Simulation summary

[HSE06 ΔSCF on r2SCAN geometries] InGaZnO4 in the amorphous state, O atom (neighbours Ga at 1.91 Å (which has 4 O), Zn at 1.93 Å (4 O), Zn at 2.13 Å (4 O), In at 2.18 Å (3 O); 2.52 Å from the defect) at an O vacancy (charge 0; the missing O was bonded to 3 In and 1 Zn; nearest metals In at 1.3 Å, In at 2.1 Å, Zn at 2.2 Å, In at 2.9 Å and Ga at 3.0 Å) (remark: not checked against measurements; a learned potential made the glass): oxygen 1s core-level binding energy minus its mean value in the film without defects = 0.26 eV